With RPBE, we obtain for the Σ51(117) symmetric tilt grain boundary with a [1-10] rotation axis in fcc Ir (remark: the same calculation in r2SCAN missed its lab check) a grain boundary energy per unit area of 1.575 J m-2.

With DFT-PBEsol, we obtain for the asymmetric 44.4° grain boundary (1 -11 5)/(-1 -1 1) (Σ21) in fcc Rh (remark: not checked against measurements) a grain boundary energy per unit area of 1.64 J m-2.

With RPBE, we obtain for the (201) symmetric tilt grain boundary with tilt axis [010] in C11b MoSi2 (remark: not checked against measurements) a grain boundary energy per unit area of 1.877 J m-2.

Calculations on the asymmetric 96° grain boundary (1 -13 4)/(-1 5 5) in C49 ZrSi2 with DFT-r2SCAN (remark: not checked against measurements) yield a grain boundary energy per unit area of 0.97 J m-2.

Calculations on the asymmetric 48.6° grain boundary (2 -5 0)/(-14 -1 8) (Σ87) in L12 Al3Sc with DFT-r2SCAN (remark: not checked against measurements) yield a grain boundary energy per unit area of 1.21 J m-2.

With DFT-PBEsol, we obtain for the (1 -2 0)//(-1 -4 2) asymmetric boundary (67°) in MnP-structured RhSi (remark: not checked against measurements) a grain boundary energy per unit area of 1.01 J m-2.

With DFT-r2SCAN, we obtain for the asymmetric 61.9° grain boundary (1 -5 5)/(-7 -1 1) (Σ17) in fluorite AuAl2 (remark: not checked against measurements) a grain boundary energy per unit area of 0.88 J m-2.

Calculations on monoclinic ZrO2 with a (120) twin boundary with DFT-PBEsol (remark: not checked against measurements) yield a grain boundary energy per unit area of 1.449 J m-2.